| Compound | Symmetry | Theory | Remark | Result |
|---|---|---|---|---|
| rhombohedral Zr2InN | R-3m, no. 166 | r²SCAN | metallic, and in good metals electrons carry most of the heat | electronic thermal conductivity by Wiedemann Franz at 300 K 24 W/(m K); bulk over shear modulus 1.80; longitudinal sound speed 5.73 km/s; transverse sound speed 3.23 km/s; mean sound speed 3.60 km/s; Debye temperature 413 K; minimum lattice thermal conductivity 1.0 W/(m K) |
| Ta2NbMoB4 | Amm2 | r²SCAN | metallic, and in good metals electrons carry most of the heat | electronic thermal conductivity by Wiedemann Franz at 300 K 51 W/(m K); bulk over shear modulus 1.37; longitudinal sound speed 7.26 km/s; transverse sound speed 4.42 km/s; mean sound speed 4.88 km/s; Debye temperature 653 K; minimum lattice thermal conductivity 1.8 W/(m K) |
| tetragonal ScZrBi | P4/nmm, no. 129 | r²SCAN | metallic, and in good metals electrons carry most of the heat | electronic thermal conductivity by Wiedemann Franz at 300 K 14 W/(m K); bulk over shear modulus 2.48; longitudinal sound speed 3.99 km/s; transverse sound speed 2.05 km/s; mean sound speed 2.29 km/s; Debye temperature 235 K; minimum lattice thermal conductivity 0.53 W/(m K) |
| cubic Li2AuGa | F-43m, no. 216 | r²SCAN | metallic, and in good metals electrons carry most of the heat | electronic thermal conductivity by Wiedemann Franz at 300 K 84 W/(m K); bulk over shear modulus 2.16; longitudinal sound speed 3.76 km/s; transverse sound speed 2.01 km/s; mean sound speed 2.25 km/s; Debye temperature 273 K; minimum lattice thermal conductivity 0.72 W/(m K) |
| orthorhombic Ti3Ru | Immm, no. 71 | r²SCAN | metallic, and in good metals electrons carry most of the heat | electronic thermal conductivity by Wiedemann Franz at 300 K 17 W/(m K); bulk over shear modulus 1.92; longitudinal sound speed 6.38 km/s; transverse sound speed 3.54 km/s; mean sound speed 3.94 km/s; Debye temperature 469 K; minimum lattice thermal conductivity 1.2 W/(m K) |
| tetragonal MnAu4 | I4/m, no. 87 | r²SCAN | metallic, and in good metals electrons carry most of the heat | electronic thermal conductivity by Wiedemann Franz at 300 K (PBEsol) 180 W/(m K); bulk over shear modulus 4.42; longitudinal sound speed 3.35 km/s; transverse sound speed 1.40 km/s; mean sound speed 1.58 km/s; Debye temperature 183 K; minimum lattice thermal conductivity 0.52 W/(m K) |
| cubic NiZnP | F-43m, no. 216 | r²SCAN | metallic, and in good metals electrons carry most of the heat | electronic thermal conductivity by Wiedemann Franz at 300 K 37 W/(m K); bulk over shear modulus 5.59; longitudinal sound speed 5.28 km/s; transverse sound speed 2.01 km/s; mean sound speed 2.28 km/s; Debye temperature 285 K; minimum lattice thermal conductivity 0.92 W/(m K) |
| orthorhombic DyAlGe | Cmcm, no. 63 | r²SCAN | metallic, and in good metals electrons carry most of the heat | electronic thermal conductivity by Wiedemann Franz at 300 K (PBEsol) 37 W/(m K); bulk over shear modulus 1.43; longitudinal sound speed 4.91 km/s; transverse sound speed 2.95 km/s; mean sound speed 3.27 km/s; Debye temperature 358 K; minimum lattice thermal conductivity 0.81 W/(m K) |
| tetragonal LaCo2GeP | I4mm, no. 107 | r²SCAN | metallic, and in good metals electrons carry most of the heat | electronic thermal conductivity by Wiedemann Franz at 300 K (PBEsol) 27 W/(m K); bulk over shear modulus 1.53; longitudinal sound speed 5.35 km/s; transverse sound speed 3.16 km/s; mean sound speed 3.50 km/s; Debye temperature 410 K; minimum lattice thermal conductivity 1.0 W/(m K) |
| rhombohedral BaRhZn2 | R3m, no. 160 | r²SCAN | metallic, and in good metals electrons carry most of the heat | electronic thermal conductivity by Wiedemann Franz at 300 K 17 W/(m K); bulk over shear modulus 3.04; longitudinal sound speed 3.54 km/s; transverse sound speed 1.69 km/s; mean sound speed 1.90 km/s; Debye temperature 197 K; minimum lattice thermal conductivity 0.47 W/(m K) |
| tetragonal MgPt2Al | P4/mmm, no. 123 | r²SCAN | metallic, and in good metals electrons carry most of the heat | electronic thermal conductivity by Wiedemann Franz at 300 K 170 W/(m K); bulk over shear modulus 2.16; longitudinal sound speed 4.60 km/s; transverse sound speed 2.46 km/s; mean sound speed 2.75 km/s; Debye temperature 332 K; minimum lattice thermal conductivity 0.87 W/(m K) |
| cubic Co8N | Fm-3m, no. 225 | r²SCAN | metallic, and in good metals electrons carry most of the heat | electronic thermal conductivity by Wiedemann Franz at 300 K (PBEsol) 29 W/(m K); bulk over shear modulus 2.20; longitudinal sound speed 6.37 km/s; transverse sound speed 3.39 km/s; mean sound speed 3.79 km/s; Debye temperature 519 K; minimum lattice thermal conductivity 1.6 W/(m K) |